Simulation summary

MgZn2CdTe4 (space group Pm) was studied in PET-OMat-S (machine-learned potential), where its modulus of rigidity (Hill average) equals 16.07 GPa, its polycrystalline Young's modulus (Hill) equals 42.11 GPa, its maximum zone-centre vibrational frequency of the computational cell equals 255.0 cm^-1, its MgZn3Te4–MgCd3Te4 mixing energy (Amm2 endmembers as reference) equals 8.221 meV atom⁻¹, its Poisson's ratio (Hill) equals 0.310 and its polycrystalline longitudinal elastic wave velocity vl equals 3.427 km/s.
cubic SnCdRhRu (space group F-43m) was studied in PET-OMat-S (machine-learned potential), where its modulus of rigidity (Hill average) equals 65.89 GPa, its polycrystalline Young's modulus (Hill) equals 173.3 GPa, its elastic tensor component C11 equals 228.4 GPa, its elastic tensor component C12 equals 119.7 GPa, its elastic tensor component C44 equals 74.92 GPa and its Poisson's ratio (Hill) equals 0.315.
Within DFT-PBEsol, monoclinic AgCuGeS2Te (space group Cm) is found to have a modulus of rigidity (Hill average) of 22.72 GPa, a polycrystalline Young's modulus (Hill) of 61.18 GPa, a Poisson's ratio (Hill) of 0.346, a polycrystalline longitudinal elastic wave velocity vl of 4.219 km/s and an isotropic aggregate VS of 2.046 km/s.
tetragonal PdRb2F5 (space group P4/mmm) was studied in SevenNet-l3i5 (machine-learned potential), where its modulus of rigidity (Hill average) equals 8.43 GPa, its polycrystalline Young's modulus (Hill) equals 22.04 GPa, its elastic tensor component C11 equals 29.26 GPa, its elastic tensor component C12 equals 6.16 GPa, its elastic tensor component C13 equals 11.83 GPa and its elastic tensor component C33 equals 69.37 GPa.